DFT results

According to r2SCAN on HSE06 geometries, the La-vacancy pair (La_Hf–V_O) in monoclinic hafnium dioxide (charge +2, spin 1/2, on the O site with 3 Hf at a mean 2.08 Å, about C1 symmetry, nucleus: O with 2 Hf at 1.98 to 2.17 Å and 1 La at 2.40 Å, 2.39 Å from the atom with the most spin) has a quadrupolar coupling constant χ of oxygen-17 of -4.20 MHz and an integrated spin magnetization in the atom's Voronoi volume of 0.254 electrons. According to DFT (r2SCAN), Ru on Te's site in α-TeO2 (P41212) (remark: this charge state isn't settled) has a minimum Ru–O interatomic distance in charge state +3 of 1.71 angstrom, an off-center displacement of Ru (charge state +3) of 0.44 angstrom, a minimum Ru–O interatomic distance in charge state +2 of 1.74 angstrom, an off-center displacement of Ru (charge state +2) of 0.37 angstrom, a minimum Ru–O interatomic distance in charge state +1 of 1.79 angstrom and an off-center displacement of Ru (charge state +1) of 0.27 angstrom. According to hybrid DFT (HSE06), C14 ZrOs2 (after r2SCAN structural relaxation) has a ballistic conductance per unit area across the (0001) plane of 0.547 ×10¹⁵ S/m², a ballistic conductance per unit area across the (10-10) plane of 0.376 ×10¹⁵ S/m², a ballistic conductance per unit area across the (11-20) plane of 0.381 ×10¹⁵ S/m² and a ballistic conductance per unit area across the (10-11) plane of 0.434 ×10¹⁵ S/m². According to rev-vdW-DF2, the reaction (Cp)* + O* → cyclo[CCHCHCHCH]* + OH* on Mo(321) (remark: not checked against measurements) has a ΔE_rxn (species adsorbed separately) of 0.50 eV. According to HSE06 on r2SCAN geometries, an In atom (bonded to 5 O; to 4 O without the defect; 3.98 Å from the defect) at an O vacancy (charge 0; the missing O was bonded to 1 In and 2 Zn; nearest metals Zn at 1.6 Å, In at 1.8 Å, Zn at 2.1 Å, Zn at 3.8 Å and In at 4.0 Å) in InGaZnO4 (amorphous, low density, 5.24 g/cm³) (remark: such values missed their lab check, which had only other elements; a learned potential made the glass) has a C_Q(¹¹⁵In) of 201 MHz. According to DD-RSH-CAM, H on O's site in cubic Sc2O3 (Ia-3) (remark: this method missed its lab check on levels) has an emission bandwidth at 300 K for hole capture by a center of charge 0 of 0.71 eV. At the PBE0-D3(BJ)/SMD//B3LYP-D4 level, Si-N bond scission by aqueous H3PO4 in Si(NH2)3-N(SiH3)2 (a model cluster for Si3N4) (extra explicit waters: 3, etchant: 1 M, mechanism: associative, path: alternative to the lowest found) (remark: this method missed its lab check; rough, as a constrained structure stands in for a saddle; ωB97M-V's Si-N barriers are far below those from measured etch rates) shows a Gibbs free energy of activation ΔG‡ at 25 °C for the greatest climb from the reactants or any previously reached minimum of 64.1 kJ/mol. According to DFT (r2SCAN), H interstitial in 3:2:1 (In:Ga:Zn) amorphous In-Ga-Zn oxide (q = +1, hydroxyl, d(O–Zn) = 2.01, 2.12 Å, d(O–Ga) = 2.03 Å, d(H···O) = 1.65 Å to the next O) (remark: a learned potential made the glass; this method's wavenumbers just missed their lab check) has a harmonic ν(O-H) of 3120 cm^-1, an O–H distance of 0.992 angstrom and a Bader charge on H of 0.59 e. At the r2SCAN molecular dynamics level, one impact of a neutral 8 eV He atom on bare W(100) (incident along the normal, on a line that passes 1.65 Å from W at the top and 1.80 Å from W at the top, slab at 0 K, depths below the host's highest atom, negative above it) (remark: one trajectory, not a mean) shows a depth of the incident particle at 22.4 fs of 0.18 angstrom, a depth of the incident particle at 28.7 fs of -0.31 angstrom, a depth of the incident particle at 33 fs of -0.89 angstrom, a depth of the incident particle at 36.7 fs of -1.48 angstrom, a depth of the incident particle at 43.8 fs of -2.64 angstrom and a depth of the incident particle at 47.3 fs of -3.23 angstrom. According to B2GP-PLYP-D3(BJ)//ωB97X-D3(BJ), the gas-phase dissociative ionization e⁻ + CH2=NH → CH2⁺ + NH + 2 e⁻ (parent molecule: methanimine) (remark: this method's mean absolute error is over its lab check's limit) has a thermochemical threshold Eth(0 K) of 16.86 eV. According to hybrid DFT (HSE06), Zn on Si's site next to a vacancy of Si in diamond cubic Si (Fd-3m) (charge -2, spin 1, about C3v symmetry, nucleus: Si with 3 Si at 2.37 Å, with the most spin, mean of 3 alike) (remark: the isotropic part lacks core polarization) has an A_iso(²⁹Si) of -238 MHz and a ²⁹Si dipolar hyperfine coupling T (A∥ = a_iso + 2T) of -17.8 MHz. At the PBEsol ΔSCF on r2SCAN+rVV10 geometries level, a surface Al atom (bonded to 5 O; 2.0 Å below the adsorbate-free surface's top heavy atom) beside reacted Ta(NMe2)5 (turned into C10H31N5Ta (with H from the slab, on O)) on amorphous Al2O3 with 7.2 OH per nm² (coverage 0.45 per nm²) (remark: its lab check passed, but had no case like this; one small patch, and a learned potential made the glass; the surface is metastable, as it has a lower form; other products may be lower) shows an Al 2p3/2 chemical shift referenced to the substrate's own Al 2p3/2 line of 0.40 eV. At the r2SCAN+rVV10 level, a parallel bilayer of MoS2 sliding from AbA BcB to AbA CaC stacking (at +2% biaxial strain, sites lettered from the bottom, anions in capitals) (remark: not checked against measurements) shows a lattice constant set equal to that of the correspondingly strained monolayer of 3.235 angstrom, a change in the electrostatic potential rise from the vacuum below to the vacuum above of 120.5 mV, a reversible 2D polarisation P⊥ (half the absolute change in perpendicular dipole moment per unit area) of 0.533 pC/m, an interlayer binding energy per unit area of 21.02 meV Å⁻², a sliding energy barrier of 15.70 meV per unit cell and an energy barrier per unit area for interlayer sliding of 1.732 meV Å⁻². According to HSE06 ΔSCF on r2SCAN geometries, F on O's site in Si2N2O (Cmc21) (charge -1, atom: N with 3 Si at 1.70 to 1.94 Å, 2.6 Å from the defect) (remark: such values missed their lab check) has a N 1s binding energy shift with respect to the pristine bulk of -1.39 eV. At the rev-vdW-DF2 level, HCl adsorbed on Si-terminated ZrSi2(021) (axes c < a < b) (remark: some starts fell apart, so it may be short-lived) shows a smallest bond length between Cl of the adsorbate and Zr of the surface of 2.88 angstrom and a d(Cl–H) in the adsorbate of 1.31 angstrom. According to RPBE-D3//r2SCAN+rVV10, HCOOH/a-SiO2 with 4.1 surface Si-CH3 groups per nm² (coverage 0.69 per nm², reacted: C2H5O2 (with CH3 from the surface, on Si)) (remark: not checked against measurements; one small patch, and a learned potential made the glass; other products may be lower) has an adsorption energy with surface reaction, referenced to the gas-phase molecule (exothermic negative) of -0.80 eV. At the ωB97M-V//ωB97X-D3(BJ) level, gaseous TaCl4(NMe2) (name: tetrachloro(dimethylamido)tantalum) shows a cation relaxation energy (E_relaxed − E_neutral geometry) of -1.17 eV and an energy change on structural relaxation of the anion after vertical electron attachment of -0.31 eV. At the r2SCAN+rVV10 level, HfCl4 adsorbed on a full inhibitor layer of hexafluoroacetylacetone (enol) (bound by Hhfac → C5HO2F6* + ½ H2; 2.7 per nm²), less one molecule per cell, on Cu (111), bare (slab cell with a surface area of 1.48 nm²) (remark: not checked against measurements) shows an adsorption energy of the intact molecule, negative when bound of -1.24 eV. According to rev-vdW-DF2//r2SCAN+rVV10, the removal of one surface atom as Ag(g) on bare Ag(100) following chlorine adsorption, 9.0 × 10¹⁴ cm⁻² Cl added (A = 1.33 nm² per surface cell) (remark: not checked against measurements; a rebuilt layer, which a real surface needn't reach; an upper bound) has a minimum removal energy over the sites sampled, any ligands coming from the surface of 2.76 eV. At the r2SCAN+rVV10 level, atomic O adsorbed on bare bixbyite In2O3(111) (surface concentration 0.56E14 cm-2) (remark: a bond of the surface opens) shows a net charge of the adsorbed species by Bader partitioning of -0.59 e, a ΔE_vac on adsorption of 0.25 eV and an absolute Hirshfeld spin moment of the adsorbate of 0.00 μ_B. According to rev-vdW-DF2 with HSE06 band edges, interstitial Cu in zinc-blende GaAs (F-43m) (with the pure elements as reservoirs) (remark: a lower state may be missing; not checked against measurements) has a formation energy with the Fermi level at midgap of 1.67 eV and a favoured charge state with the Fermi energy at the middle of the band gap of 1 e. At the PBEsol + defect scattering theory level, Te on Ru's site in Ru (P63/mmc) shows a direction-averaged residual resistivity per atomic percent in the dilute limit of 8.84 μΩ cm per at.%. According to hybrid DFT (HSE06), Si migration by the vacancy mechanism in wurtzite AlN (P63mc) (path: the lowest for long-range travel within one plane, on Al's site, paired with a vacancy of Al, charge -2) (remark: not checked against measurements) has a diffusion energy barrier of 3.39 eV. At the PBE0-D3(BJ)/SMD//B3LYP-D4 level, the cleavage of the Si–Ge bond by aqueous OH⁻ in the Si(GeH3)3-GeH3 cluster model of SiGe (3 additional explicit water molecules, 1 M etchant, associative mechanism) (remark: this method missed its lab check; no saddle was found, so a constrained structure stands in for it) shows a G(TS2) − G(separated reactants) for the Si–Ge bond-breaking step at 25 °C of 68.4 kJ/mol. According to DFT (r2SCAN), interstitially incorporated Li in amorphous InGaZnO4 (+1 charge state, average over supercells) (remark: a learned potential made the glass) has a Bader net charge qB of Li at the initial site of the migration path of 0.90 e, an initial-state total magnetic moment for migration of 0 μ_B, a minimum Li–neighbour separation at the beginning of the migration path of 1.89 angstrom and a strain energy of the amorphous host at the initial state of the hop of 0.78 eV. According to optB88-vdW//rev-vdW-DF2, CH3C(O)2CHC(CH3)O adsorbed on the Rh (111) facet (remark: the same calculation in rev-vdW-DF2 missed its lab check) has a ΔEf (vs. CH4(g), H2O(g), H2(g)) of 5.03 eV. According to ωB97M-V/C-PCM//B3LYP-D4, the aqueous cleavage of the In-O bond of In(OH)2(H2O)-OSi(OH)3 (a cluster model of a silicate of In) by HF (3 further explicit waters, etchant at 1 mol/L, a path on which the metal first binds the new group) (remark: this method missed its lab check; includes the metal's uptake of water; the metal may hold too few waters; forms with a further bridge, which can be much lower, were left out) has a relative free energy of the product complex (PC) at 25 °C, with the sum of the isolated reactants set to zero of -41.3 kJ/mol. According to DFT (r2SCAN), wurtzite AlN co-doped with Mg (25% of cation sites) and Ta (12.5% of cation sites) ((0001)-oriented film at -2% biaxial strain, single Al30Mg12Ta6N48 special quasirandom structure, lowest unconstrained polarization-switching path found for 48 formula units) (remark: not checked against measurements) has a polarization switching barrier of 61.3 meV per formula unit. According to r2SCAN+rVV10, a freestanding Hf0.5Zr0.5O2 membrane with (011) faces and 3 cation layers, derived from the antipolar orthorhombic Pbca polymorph (Miller indices referred to a 10.0 × 5.2 × 5.1 Å cell, alternating Hf and Zr planes, clean surface) (remark: not checked against measurements; the film left that phase as it relaxed, and what it became depends on the search) has a mean nearest-neighbor cation–anion distance in cation layer 1 from the face with higher E_vac of 2.068 angstrom, a mean nearest-neighbor cation–anion distance in cation layer 2 from the face with higher E_vac of 2.086 angstrom and a mean nearest-neighbor cation–anion distance in cation layer 3 from the face with higher E_vac of 2.059 angstrom. At the DFT-PBEsol level, cubic cobalt monoaluminide (CoAl) (Pm-3m, cubic) (remark: not checked against measurements) shows a ballistic conductance per cross-sectional area of the bulk crystal for [100] transport at 300 K of 0.486 ×10¹⁵ S/m². According to ωB97M-V//ωB97X-D3(BJ), SiF2(OSiH3)⁻(g) → SiF(OSiH3)(g) + F⁻(g) (remark: not checked against measurements) has a D(0 K) of 3.41 eV. According to HSE06 on r2SCAN geometries, an O atom (bonded to 2 Ga; to 3 Ga without the defect; 1.85 Å from the defect) at an O vacancy (charge +2; the missing O was bonded to 3 Ga; nearest metals Ga at 2.1 Å, Ga at 2.6 Å, Ga at 2.7 Å, Ga at 3.1 Å and Ga at 3.4 Å) in amorphous In-Ga mixed oxide with a molar In-to-Ga ratio of 1:5 (remark: such values missed their lab check; a learned potential made the glass; includes a lasting rearrangement of the glass) has an oxygen-17 quadrupolar coupling C_Q of -7.12 MHz.